Simulation summary

Compound  Case  Theory  Remark  net GPC (Si, 200 °C) [atoms/nm²]  net GPC (Ta, 200 °C) [atoms/nm²]
thermal ALD of TaSi2 on Si-terminated TaSi2(10-12) from TaI5, then Si2Cl6, then H2  doses: 10 Pa for 2 s then 100 Pa for 10 s then 100 Pa for 10 s, with 5 s purges  a mean-field microkinetic model on RPBE//rev-vdW-DF2 (worse than guessing on published processes)  this model missed its lab check; growth from the precursor alone may be false; no growth of TaSi2; that may be false, as this functional puts deposition too far uphill  -0.0051  0.00